DFT results

| Compound | System | Theory | Ti-site substitutional solution enthalpy of Sb [eV] | Heat of solution of antimony on the titanium sublattice at the solubility limit [eV] | Relaxation volume of Sb on the Ti site [Å3] |
|---|---|---|---|---|---|
| α-titanium | antimony dissolved at low concentration | r2SCAN | -1.34 | 0.44 | 2.5 |